Calculated properties

Q: What does DFT (PBEsol) give for the band of the Si-O stretch of OH bonded to Hf and Si (one mode per cell) at the reacting site after the step O-HfCl3* + H2Se → O-HfCl2(SeH)* + HCl (earlier: HfCl4 binds at O-H and loses Cl as HCl) on α-cristobalite SiO2(101) surface with 4.9 single silanol groups per nm² (1.6 nm² surface cell) (remark: not checked against measurements; the product may have lower forms; rough, from few k-points)?
A: The in-plane infrared intensity Ix + Iy per cell is 250 km/mol.

Q: What does DFT (PBEsol) give for the band of the antisymmetric Si-N stretch of NH bonded to two Si (one mode per cell) at the reacting site after the step N-H* + SiCl4 → N-SiCl3* + HCl on (0001) face of beta-Si3N4 carrying 6.0 NH2 sites and 6.0 NH sites per nm² (1.5 nm² surface cell) (remark: not checked against measurements; the product may have lower forms; rough, from few k-points)?
A: The in-plane infrared intensity Ix + Iy per cell is 140 km/mol.

Task: estimate the rev-vdW-DF2 result for the band of the bend of OH bonded to Si (4 modes per cell) at the reacting site after the step O-H* + MoO2Cl2 → O-MoO2Cl* + HCl on Si(111) with each topmost Si atom capped by a single OH group (1.2 nm² surface cell) (remark: not checked against measurements; an idealized termination; the product may have lower forms).
Answer: infrared intensity per cell for polarization perpendicular to the surface 150 km/mol